At the LDA level, a (100)-oriented NiCuAl2 surface (Imm2) (d_slab = 8.2 Å) (remark: doubtful) shows a density of states N(E) averaged over approximately E_F ± 0.2 eV of 0.398 states/eV per atom.
At the optB86b-vdW level, a (100)-oriented LaCoSi surface (P4/nmm) (d_slab = 6.0 Å) shows a density of states N(E) averaged over approximately E_F ± 0.2 eV of 0.893 states/eV per atom.
According to LDA, CdSb4 (P21/c) has a density of states N(E) averaged over approximately E_F ± 0.2 eV of 0.091 states/eV per atom.
At the PBE level, a (001)-oriented CrB-type nickel monoboride surface (d_slab = 5.9 Å) shows a density of states N(E) averaged over approximately E_F ± 0.2 eV of 0.331 states/eV per atom.
At the PBEsol level, a (110)-oriented L10 NiFe surface (d_slab = 10.5 Å) shows a density of states N(E) averaged over approximately E_F ± 0.2 eV of 0.886 states/eV per atom, a spin polarization near the Fermi level of -53.58 % and a maximum local spin moment of 2.894 μ_B.
According to r2SCAN, a (11-20)-oriented MnNiSeTe surface (P3m1) (d_slab = 3.9 Å) (remark: doubtful) has a density of states N(E) averaged over approximately E_F ± 0.2 eV of 0.576 states/eV per atom, a spin polarization near the Fermi level of 91.57 % and a maximum local spin moment of 4.086 μ_B.
According to revPBE, a slab cut parallel to the (111) plane of In (indium metal) (thickness ≈ 9 Å, Ta substituted for the outermost In) has a density of states N(E) averaged over approximately E_F ± 0.2 eV of 1.309 states/eV per atom.
According to PBE, a (001)-oriented C49 titanium disilicide surface (d_slab = 8.8 Å) has a density of states N(E) averaged over approximately E_F ± 0.2 eV of 0.341 states/eV per atom.
At the LDA level, a (11-20)-oriented NiAs-type chromium monoantimonide surface (d_slab = 3.9 Å) shows a density of states N(E) averaged over approximately E_F ± 0.2 eV of 0.419 states/eV per atom, a spin polarization near the Fermi level of 84.35 % and a maximum local spin moment of 3.545 μ_B.
At the r²SCAN+rVV10 level, a (100)-oriented MnP-type nickel monosilicide surface (Pnma) (d_slab = 10.2 Å) shows a density of states N(E) averaged over approximately E_F ± 0.2 eV of 0.373 states/eV per atom.
According to revPBE, the (0001) surface of dhcp La (P63/mmc) (15.2 Å film) has a density of states N(E) averaged over approximately E_F ± 0.2 eV of 1.705 states/eV per atom.
At the PBE level, a (10-10) film of CuNiTe2 (about 7 Å thick, with S for the outermost Te) shows a density of states N(E) averaged over approximately E_F ± 0.2 eV of 0.748 states/eV per atom.
According to PBE, a (100)-oriented VMnP surface (P4/nmm) (d_slab = 6.9 Å) (remark: doubtful) has a density of states N(E) averaged over approximately E_F ± 0.2 eV of 0.870 states/eV per atom, a spin polarization near the Fermi level of -12.78 % and a maximum local spin moment of 3.005 μ_B.
At the PBE level, WGe2 (tungsten digermanide) (I4/mmm) shows a density of states N(E) averaged over approximately E_F ± 0.2 eV of 0.267 states/eV per atom and a Fermi-surface average of v_F of 4.579 10⁵ m/s.
According to LDA, ZrN (zirconium(III) nitride) (P63/mmc) has a density of states N(E) averaged over approximately E_F ± 0.2 eV of 0.256 states/eV per atom.
At the PBE level, a (110)-oriented CoNiB2 surface (Amm2) (d_slab = 5.2 Å) shows a density of states N(E) averaged over approximately E_F ± 0.2 eV of 0.455 states/eV per atom.
According to PBE, the (010) surface of Co2PAs (Pmn21) (5.2 Å film) has a density of states N(E) averaged over approximately E_F ± 0.2 eV of 0.994 states/eV per atom.
At the r2SCAN level, a (100)-oriented Ni3Sn surface (Pmmn) (d_slab = 10.5 Å) (remark: doubtful) shows a density of states N(E) averaged over approximately E_F ± 0.2 eV of 0.889 states/eV per atom.
At the r2SCAN level, the (110) surface plane of Mo (molybdenum) (Im-3m) (d_slab = 8.9 Å) shows a density of states N(E) averaged over approximately E_F ± 0.2 eV of 0.865 states/eV per atom.
According to PBE, MoGeSi (Cmcm) (remark: doubtful) has a density of states N(E) averaged over approximately E_F ± 0.2 eV of 0.135 states/eV per atom.
At the PBE level, a (110)-oriented Co2PtPd surface (Pmmm) (d_slab = 4.4 Å) shows a density of states N(E) averaged over approximately E_F ± 0.2 eV of 1.370 states/eV per atom, a spin polarization near the Fermi level of -71.32 % and a maximum local spin moment of 2.010 μ_B.
According to PBE, the (010) surface plane of CuSe2 (copper diselenide) (Pnnm) (d_slab = 18.7 Å) has a density of states N(E) averaged over approximately E_F ± 0.2 eV of 0.526 states/eV per atom.
According to BLYP, a (001)-oriented rock salt titanium(IV) carbide surface (d_slab = 8.6 Å) has a density of states N(E) averaged over approximately E_F ± 0.2 eV of 0.161 states/eV per atom.
At the optB88-vdW level, a slab cut parallel to the (110) plane of SiO2 (silicon(IV) oxide) (thickness ≈ 9 Å, Se substituted for the outermost O) (remark: doubtful) shows a density of states N(E) averaged over approximately E_F ± 0.2 eV of 0.149 states/eV per atom.
According to revPBE, GaAl2 (Immm) has a density of states N(E) averaged over approximately E_F ± 0.2 eV of 0.400 states/eV per atom.
At the PBEsol level, a (110) film of ScSe (about 12 Å thick, with P for the outermost Se) shows a density of states N(E) averaged over approximately E_F ± 0.2 eV of 0.606 states/eV per atom.
According to PBE, the (10-10) surface of Co2NiSi6 (P-3m1) (9.9 Å film) (remark: doubtful) has a density of states N(E) averaged over approximately E_F ± 0.2 eV of 0.394 states/eV per atom.
At the r2SCAN level, the (100) surface of CoNiSi (Pmn21) (3.7 Å film) shows a density of states N(E) averaged over approximately E_F ± 0.2 eV of 1.355 states/eV per atom.
According to PBE, a (100)-oriented NbMo surface (Cmmm) (d_slab = 8.1 Å) has a density of states N(E) averaged over approximately E_F ± 0.2 eV of 1.131 states/eV per atom.
At the PBE level, 1T-platinum(IV) selenide (P-3m1) shows a density of states N(E) averaged over approximately E_F ± 0.2 eV of 0.236 states/eV per atom and a Fermi-surface average of v_F of 4.684 10⁵ m/s.
At the PBE+D3(BJ) level, a two-dimensional crystal of Hf2ZrSe3Te3 (Cm) (1-layer) shows a density of states N(E) averaged over approximately E_F ± 0.2 eV of 0.186 states/eV per atom.
At the PBEsol level, a slab cut parallel to the (111) plane of AuBi2 (thickness ≈ 8 Å, Sb substituted for the outermost Bi) shows a density of states N(E) averaged over approximately E_F ± 0.2 eV of 0.582 states/eV per atom.